DFT results

optB86b-vdW on r²SCAN geometries run on cubic HfC in Fm-3m, Cd impurity, rich limits set by the pure elements or spontaneous vacancies, ignoring other compounds (remark: the same calculation in r2SCAN missed its lab check; this route is in doubt) finished: equilibrium activation energy of diffusion by Hf vacancies, from its most stable site (Hf-rich) = 12.19 eV, equilibrium activation energy of diffusion by Hf vacancies, from its most stable site (C-rich) = 8.70 eV